Calculated properties

Formula	Symmetry	Theory	Lowest optical phonon at the zone centre (negative if imaginary) [cm⁻¹]
calcium manganese gallium germanide (Ca3MnGa3Ge2)	P-62m	MACE-MPA-0 (machine-learned potential)	79.25